Calculated properties

orthorhombic PbSbO2I(100) in Cmcm, no. 63, 8.6 Å thick
functional: BEEF-vdW
remark: doubtful: it includes the strain energy of another functional's geometry
γ_surf: 0.5 J m-2

AuZn5 in P21/m, (001) surface, 11.3 Å film
functional: r2SCAN
work function: 4.6 eV

Li8TaO6 in R-3, S substituting for O, 4.17% S
functional: vdW-DF3-opt2
near-Fermi-level density of states (DOS, window half-width ≈ 0.4 eV): 0.326 states/eV per atom

rhombohedral calcium silver germanide (Ca4Ag3Ge) in R-3m, no. 166, neutral Ge_Ca (8-fold site), 32 atoms/cell
functional: HSE12s
near-Fermi-level density of states (DOS, window half-width ≈ 0.4 eV): 0.336 states/eV per atom

Al6C3N2 in R-3m, In substituting for Al (next to 1 C and 3 N), 1 in 18
functional: r²SCAN+SOC
remark: doubtful: it includes the strain energy of another functional's geometry
ΔE_sub: 2.3 eV

rhombohedral tantalum cobalt nickel silicide (TaCoNiSi3) in R3m, no. 160
functional: PBEsol
near-Fermi-level density of states (DOS, window half-width ≈ 0.4 eV): 0.262 states/eV per atom

tetragonal Ti-W compound TiW2 in I4/mmm, no. 139
functional: PBEsol
formation energy from the elements: -0.1 eV per atom

tetragonal Hf-Ru-Rh compound Hf2RuRh in P4/mmm, no. 123
functional: vdW-DF3-opt2
near-Fermi-level density of states (DOS, window half-width ≈ 0.2 eV): 0.700 states/eV per atom
average v_F: 4.134 10⁵ m/s
polycrystalline shear modulus in the Voigt-Reuss-Hill approximation: 60.90 GPa
Young's modulus (Voigt–Reuss–Hill average): 165.9 GPa
second-order elastic constant C11: 278.4 GPa
second-order elastic constant C12: 152.9 GPa

triclinic yttrium zirconium oxide (YZr4O9) in P1, no. 1
functional: MVS
near-Fermi-level density of states (DOS, window half-width ≈ 0.4 eV): 0.299 states/eV per atom

tetragonal In-Ag-Al-Ga compound In2Ag12AlGa in I4/mmm, no. 139
functional: PET-MAD-S 1.6 (machine-learned potential)
shear sound speed (polycrystalline): 1.372 km/s
Debye temperature derived from elastic moduli: 177.3 K

Ga2Al2S2TeSe3 in P1
functional: PBEsol
cell volume per atom: 25 Å³ per atom

triclinic RbSbS2(010) in P-1, no. 2, 9.2 Å thick
functional: HSE06
average nearest-neighbor distance ⟨d_NN⟩: 2.619 Å
slab thickness between the outermost nuclei: 8.551 Å
shortest interatomic distance d_min: 2.306 Å

tetragonal Ru-Pt-Cu-Al compound RuPt2CuAl8 in P422, no. 89, Fe_Pt (next to 8 Al and 2 Cu), 1-in-8 replacement
functional: r²SCAN+rVV10
remark: doubtful: the cells may differ in a second way, such as a distortion that only some of them made, so their differences needn't come from the stated change
near-Fermi-level density of states (DOS, window half-width ≈ 0.4 eV): 0.366 states/eV per atom

orthorhombic strontium calcium gallium silicide (SrCaGaSi) in Amm2, no. 38, neutral Si_Ga, pure-element reservoirs, 28-atom supercell
functional: PET-OMAD-S (machine-learned potential)
formation enthalpy: -0.2 eV

SrZr2Pt2 in I4/mmm, neutral O interstitial, 25-atom cell
functional: HSE06
near-Fermi-level density of states (DOS, window half-width ≈ 0.4 eV): 0.446 states/eV per atom

MgCdZn2Se4 in I-42m
functional: B3LYP
computed largest gap near E_F: 2.695 eV
computed electronic gap between occupied and empty levels: 2.695 eV